Ru7IrO16 in Immm by DFT (r2SCAN) → shear modulus 108 GPa, Young's modulus 286 GPa
Hg3Rh5Fe2Mn2 in Cmme, #67 by DFT (r2SCAN) → volume 16 Å³/atom
ZnHg2S3 in Cmc21, #36 by G0W0 with spin-orbit coupling → calculated band gap 1.2 eV
MoTa2As in P4/nmm, #129 by r2SCAN+rVV10 → density 13.07 g/cm³, energy above competing phases 93 meV/atom, cohesive energy 6.72 eV/atom, states at Fermi level 0.35 per eV per atom